DFT results

We ran HSE06 on r2SCAN geometries on an O atom (bonded to 2 Ga and 1 Zn; 2.24 Å from the defect) at interstitial H (charge -1; as H on metal; nearest metals Ga at 1.5 Å, Zn at 2.8 Å, Zn at 2.9 Å, Ga at 3.1 Å and Ga at 3.2 Å) in amorphous Ga-Zn oxide (Ga:Zn = 1:1) (remark: such values missed their lab check; a learned potential made the glass; usually not the lowest form at this charge) and found that its ¹⁷O quadrupolar coupling constant C_Q is 4.76 MHz.

When an O atom (bonded to 2 In and 1 Ga; 3.15 Å from the defect) at interstitial H (charge -1; as a hydroxyl; nearest metals Ga at 2.4 Å, In at 2.5 Å, In at 2.6 Å, Ga at 2.9 Å and In at 3.1 Å) in amorphous phase of In-Ga-Zn-O with 3:1:1 cation stoichiometry is calculated with r²SCAN (remark: such values missed their lab check; a learned potential made the glass; it may ionize in a larger cell; metals trap two of the electrons, and in HSE06 such forms are almost never as stable as charge +1; includes a lasting rearrangement of the glass), the ¹⁷O quadrupolar coupling constant C_Q is 3.81 MHz and the EFG asymmetry parameter η is 0.84.

We ran r²SCAN on an O atom (bonded to 3 Ga at 1.87 to 1.91 Å) (the higher in coupling of 2 such) in amorphous form of Ga$_{2}$O$_{3}$ (pristine, quenched model 7) (remark: such values missed their lab check; a learned potential made the glass) and found that its ¹⁷O quadrupolar coupling constant C_Q is 7.03 MHz and its EFG asymmetry parameter η is 0.18.

We ran HSE06 on r2SCAN geometries on an O atom (bonded to 3 In; to 4 In without the defect; 2.91 Å from the defect) at interstitial H (charge -1; as H on metal; nearest metals In at 1.9 Å, In at 2.0 Å, In at 2.7 Å, In at 2.9 Å and In at 3.5 Å) in amorphous phase of In-Ga-Zn-O with 4:1:1 cation stoichiometry (remark: such values missed their lab check; a learned potential made the glass; usually not the lowest form at this charge) and found that its ¹⁷O quadrupolar coupling constant C_Q is 4.63 MHz.

We ran HSE06 on r2SCAN geometries on an O atom (bonded to 3 In at 2.05 to 2.14 Å) in amorphous form of In$_{2}$O$_{3}$ (pristine, quenched model 6) (remark: such values missed their lab check; a learned potential made the glass) and found that its ¹⁷O quadrupolar coupling constant C_Q is 4.42 MHz.

When an O atom (bonded to 1 In, 2 Ga and 1 Zn; to 1 In and 2 Ga without the defect; 3.71 Å from the defect) at interstitial H (charge +1; as a hydroxyl; nearest metals Zn at 2.4 Å, Ga at 2.5 Å, In at 2.7 Å, Zn at 2.8 Å and Zn at 2.9 Å) in amorphous phase of In-Ga-Zn-O with 1:2:1 cation stoichiometry is calculated with LAK on r2SCAN geometries (remark: such values missed their lab check; a learned potential made the glass; the sign means little, as η is near 1), the ¹⁷O quadrupolar coupling constant C_Q is 2.52 MHz.

When an O atom (bonded to 2 Ga and 1 Zn; 3.87 Å from the defect) at an O vacancy with one H 4.1 Å away (charge -1; as H on metal; the missing O was bonded to 2 Ga and 1 Zn; the metals nearest to the vacant site are Zn at 1.3 Å, Ga at 1.4 Å, Ga at 2.5 Å, Ga at 3.3 Å and Ga at 3.7 Å) in amorphous Ga-Zn oxide (Ga:Zn = 2:1) is calculated with r²SCAN (remark: such values missed their lab check; a learned potential made the glass; metals trap two of the electrons; includes a lasting rearrangement of the glass), the ¹⁷O quadrupolar coupling constant C_Q is 6.05 MHz and the EFG asymmetry parameter η is 0.41.

When an O atom (bonded to 2 Ga and 1 Zn; 3.36 Å from the defect) at two interstitial H from a split H2 (charge 0; as one H on metal and a hydroxyl; the metals nearest to either H are In at 1.9 Å, Zn at 2.4 Å, Zn at 2.4 Å, Zn at 2.5 Å and Zn at 2.5 Å) in amorphous In-Ga-Zn oxide (In:Ga:Zn = 2:1:2) is calculated with r²SCAN (remark: such values missed their lab check; a learned potential made the glass), the ¹⁷O quadrupolar coupling constant C_Q is 3.82 MHz and the EFG asymmetry parameter η is 0.45.

When an O atom (bonded to 4 In and 1 Zn at 2.14 to 2.57 Å) in amorphous phase of In-Ga-Zn-O with 5:1:3 cation stoichiometry (pristine, quenched model 6) is calculated with r²SCAN (remark: such values missed their lab check; a learned potential made the glass), the ¹⁷O quadrupolar coupling constant C_Q is -2.27 MHz and the EFG asymmetry parameter η is 0.47.

We ran HSE06 on r2SCAN geometries on an O atom (bonded to 1 Ga and 3 Zn; 2.61 Å from the defect) at an O vacancy (charge +2; the missing O was bonded to 5 Zn; nearest metals Zn at 2.3 Å, Zn at 2.3 Å, Zn at 2.4 Å, Zn at 2.6 Å and Zn at 2.7 Å) in amorphous Ga-Zn mixed oxide with a molar Ga-to-Zn ratio of 1:5 (remark: such values missed their lab check; a learned potential made the glass; includes a lasting rearrangement of the glass) and found that its ¹⁷O quadrupolar coupling constant C_Q is -2.79 MHz.

We ran HSE06 on r2SCAN geometries on an O atom (bonded to 2 Ga and 1 Zn at 1.81 to 1.94 Å) (the higher in coupling of 2 such) in amorphous phase of In-Ga-Zn-O with 1:4:1 cation stoichiometry (pristine, quenched model 4) (remark: such values missed their lab check; a learned potential made the glass) and found that its ¹⁷O quadrupolar coupling constant C_Q is 5.65 MHz.

When an O atom (bonded to 1 In, 1 Ga and 2 Zn; to 2 In and 2 Zn without the defect; 3.76 Å from the defect) at an O vacancy holding one H (charge -1; as H on metal; the missing O was bonded to 1 In, 1 Ga and 2 Zn; nearest metals Ga at 1.7 Å, Zn at 1.9 Å, In at 2.1 Å, Zn at 2.2 Å and Zn at 3.4 Å) in amorphous InGaZnO4 (cooled at 270 K/ps) is calculated with HSE06 on r2SCAN geometries (remark: such values missed their lab check; a learned potential made the glass; metals trap two of the electrons, and in HSE06 such forms are almost never as stable as charge +1), the ¹⁷O quadrupolar coupling constant C_Q is 2.31 MHz.

We ran LAK on r2SCAN geometries on an O atom (bonded to 2 In and 2 Zn; 3.81 Å from the defect) at an O vacancy holding one H (charge +1; as H on metal; the missing O was bonded to 3 In; nearest metals In at 1.9 Å, In at 2.3 Å, In at 2.6 Å, Zn at 3.3 Å and Zn at 3.3 Å) in amorphous In-Zn mixed oxide with a molar In-to-Zn ratio of 1:1 (remark: such values missed their lab check; a learned potential made the glass; includes a lasting rearrangement of the glass) and found that its ¹⁷O quadrupolar coupling constant C_Q is -1.14 MHz.

We ran HSE06 on r2SCAN geometries on an O atom (bonded to 2 In and 1 Zn; 2.80 Å from the defect) at an O vacancy holding one H (charge -1; as H on metal; the missing O was bonded to 1 In and 3 Zn; nearest metals Zn at 1.7 Å, Zn at 1.9 Å, In at 2.0 Å, Zn at 2.1 Å and Zn at 3.3 Å) in amorphous phase of In-Ga-Zn-O with 3:1:2 cation stoichiometry (remark: such values missed their lab check; a learned potential made the glass; it may ionize in a larger cell; metals trap two of the electrons, and in HSE06 such forms are almost never as stable as charge +1) and found that its ¹⁷O quadrupolar coupling constant C_Q is 5.16 MHz.

When an O atom (bonded to 1 Ga and 3 Zn; 3.13 Å from the defect) at an O vacancy holding one H (charge -1; as H on metal; the missing O was bonded to 1 Ga and 2 Zn; nearest metals Zn at 1.3 Å, Zn at 2.0 Å, Ga at 2.7 Å, Ga at 3.2 Å and Ga at 3.4 Å) in amorphous Ga-Zn mixed oxide with a molar Ga-to-Zn ratio of 1:2 is calculated with r²SCAN (remark: such values missed their lab check; a learned potential made the glass; metals trap two of the electrons, and in HSE06 such forms are almost never as stable as charge +1), the ¹⁷O quadrupolar coupling constant C_Q is 2.88 MHz and the EFG asymmetry parameter η is 0.55.

We ran HSE06 on r2SCAN geometries on an O atom (bonded to 1 In and 2 Ga; to 1 In and 3 Ga without the defect; 3.96 Å from the defect) at interstitial H (charge +1; as a hydroxyl; nearest metals Ga at 2.4 Å, Ga at 2.6 Å, In at 2.7 Å, Ga at 2.8 Å and Ga at 3.0 Å) in amorphous phase of In-Ga-Zn-O with 2:3:1 cation stoichiometry (remark: such values missed their lab check; a learned potential made the glass) and found that its ¹⁷O quadrupolar coupling constant C_Q is 3.48 MHz.